regular aluminum–oxygen bond near the interface of Al₂O₃ on In₀.₅Ga₀.₅As(110), 1.8 Å into the amorphous Al2O3 from interface 1, the upper (110) face of In0.5Ga0.5As against Al2O3, total charge 0, reaction: Al-O + H2 → Al-H + H-O; DFT (r2SCAN) (remark: one path at one site in one model; may include a change elsewhere in the stack; only H's modes are counted, with one too many at the saddle; not checked against measurements); zero-point correction to the forward barrier (with hydrogen) 0.030 eV; zero-point correction to the forward barrier (with deuterium) 0.021 eV; zero-point correction to the reverse barrier (with hydrogen) -0.062 eV; zero-point correction to the reverse barrier (with deuterium) -0.044 eV; zero-point correction to the reaction energy (with hydrogen) 0.092 eV; zero-point correction to the reaction energy (with deuterium) 0.065 eV
Ge dangling bond backed by two O and one Ge near the GeO₂/Ge(001) interface (model 2), 1.1 Å into the amorphous GeO2 from interface 1, total charge 0, reaction: Ge-H + H′2 → Ge-H′ + HH′; DFT (r2SCAN) (remark: one path at one site in one model; only H's modes are counted; not checked against measurements); zero-point correction to the forward barrier (with hydrogen) -0.027 eV; zero-point correction to the forward barrier (with deuterium) -0.019 eV; zero-point correction to the reverse barrier (with hydrogen) -0.075 eV; zero-point correction to the reverse barrier (with deuterium) -0.053 eV; zero-point correction to the reaction energy (with hydrogen) 0.048 eV; zero-point correction to the reaction energy (with deuterium) 0.034 eV
a Si dangling bond (backed by two C and one O) near the interface of SiO2 on 3C-SiC(001), 0.7 Å into the 3C-SiC from interface 1, total charge 0, reaction: Si• + H2 → Si-H + H; DFT (r2SCAN) (remark: one path at one site in one model; the end is hardly a minimum; only H's modes are counted; the same calculation in HSE06 missed its lab check); zero-point correction to the forward barrier (with hydrogen) -0.112 eV; zero-point correction to the forward barrier (with deuterium) -0.079 eV; zero-point correction to the reverse barrier (with hydrogen) -0.037 eV; zero-point correction to the reverse barrier (with deuterium) -0.026 eV; zero-point correction to the reaction energy (with hydrogen) -0.075 eV; zero-point correction to the reaction energy (with deuterium) -0.053 eV
nitrogen vacancy near the Al₂O₃/Al₀.₂₅Ga₀.₇₅N(0001) interface, 0.9 Å into the Al0.25Ga0.75N from interface 2, the N face, (000-1), of Al0.25Ga0.75N against Al2O3, total charge +2, reaction: H in the N vacancy → the vacancy + H on a nearby anion; DFT (r2SCAN) (remark: one path at one site in one model; the products have a lower arrangement; only H's modes are counted; not checked against measurements); zero-point correction to the forward barrier (with hydrogen) -0.016 eV; zero-point correction to the forward barrier (with deuterium) -0.011 eV; zero-point correction to the reverse barrier (with hydrogen) -0.161 eV; zero-point correction to the reverse barrier (with deuterium) -0.114 eV; zero-point correction to the reaction energy (with hydrogen) 0.145 eV; zero-point correction to the reaction energy (with deuterium) 0.103 eV
O vacancy near the o-Hf₀.₅Zr₀.₅O₂(100)/a-Al₂O₃ interface, 1.3 Å into the amorphous Al2O3 from interface 1, total charge +1, reaction: H in the O vacancy → the vacancy + H on a nearby anion; DFT (r2SCAN) (remark: one path at one site in one model; the end is hardly a minimum; only H's modes are counted; not checked against measurements); zero-point correction to the forward barrier (with hydrogen) -0.044 eV; zero-point correction to the forward barrier (with deuterium) -0.031 eV; zero-point correction to the reverse barrier (with hydrogen) -0.119 eV; zero-point correction to the reverse barrier (with deuterium) -0.084 eV; zero-point correction to the reaction energy (with hydrogen) 0.074 eV; zero-point correction to the reaction energy (with deuterium) 0.053 eV
non-defective Ga-O bond near the SiO₂-on-GaN interface (polar faces), 0.0 Å into the GaN from interface 1, the Ga face, (0001), of GaN against SiO2, total charge 0, reaction: Ga-O + H2 → Ga-H + H-O; DFT (r2SCAN) (remark: one path at one site in one model; an end point may not be fully relaxed; only H's modes are counted; not checked against measurements); zero-point correction to the forward barrier (with hydrogen) 0.036 eV; zero-point correction to the forward barrier (with deuterium) 0.026 eV; zero-point correction to the reverse barrier (with hydrogen) -0.096 eV; zero-point correction to the reverse barrier (with deuterium) -0.068 eV; zero-point correction to the reaction energy (with hydrogen) 0.132 eV; zero-point correction to the reaction energy (with deuterium) 0.093 eV
regular bond between Si and O near the interface of nitrided SiO₂/Si(001), 0.9 Å into the amorphous SiO2 from interface 1, total charge 0, reaction: among the atoms of Si-O + H2O, a step that breaks O-H and forms Si-O and O-H; DFT (r2SCAN) (remark: one path at one site in one model; a more direct path may be much lower; a higher saddle may be missing; the reactants have a lower arrangement; only H's modes are counted, with one too many at the saddle; not checked against measurements); zero-point correction to the forward barrier (with hydrogen) -0.023 eV; zero-point correction to the forward barrier (with deuterium) -0.017 eV; zero-point correction to the reverse barrier (with hydrogen) -0.021 eV; zero-point correction to the reverse barrier (with deuterium) -0.015 eV; zero-point correction to the reaction energy (with hydrogen) -0.002 eV; zero-point correction to the reaction energy (with deuterium) -0.001 eV
silicon dangling bond back-bonded to three silicon atoms near the interface of HfO₂ with Si(001), 0.7 Å into the Si from interface 2, the lower (001) face of Si against HfO2, total charge 0, reaction: Si-H + H′2 → Si-H′ + HH′; DFT (r2SCAN) (remark: one path at one site in one model; only H's modes are counted; the same calculation in HSE06 missed its lab check); zero-point correction to the forward barrier (with hydrogen) -0.024 eV; zero-point correction to the forward barrier (with deuterium) -0.017 eV; zero-point correction to the reverse barrier (with hydrogen) -0.111 eV; zero-point correction to the reverse barrier (with deuterium) -0.079 eV; zero-point correction to the reaction energy (with hydrogen) 0.088 eV; zero-point correction to the reaction energy (with deuterium) 0.062 eV